Compound, Space group, Theory, Aggregate shear-wave velocity VS [km s⁻¹], Debye temperature from elastic constants [K]
YScRhPd, #44, r²SCAN, 2.095, 263.8
Ti8Mo4NiRh3, #221, PET-OMat-S (machine-learned potential), 3.009, 406.5
Cu3IrIn8, #221, PET-MAD-S 1.6 (machine-learned potential), 1.860, 225.0
PdCu3Ag5, Imm2, MACE-MPA-0 (machine-learned potential), 1.857, 247.8
MnFeAl, #129, GGA-PBEsol, 4.063, 595.5
Ta2Ti3Pt3, #65, MACE-MPA-0 (machine-learned potential), 1.596, 212.9
CaMg5Se6, C2/m, GGA-PBEsol, 3.114, 371.9
ZrTiTa3Si4, #4, MACE-MPA-0 (machine-learned potential), 3.377, 441.0
Ir4CuAuZn6, #12, PET-OMAD-S (machine-learned potential), 2.167, 304.2
Ca8BiSbTe4Br2, C222, PET-MAD-S 1.6+D3(BJ) (machine-learned potential), 2.394, 250.3
TiFe2Co5, #139, GGA-PBEsol, 2.967, 444.4
K4Ca4AsP3, #107, MACE-MPA-0 (machine-learned potential), 2.203, 232.7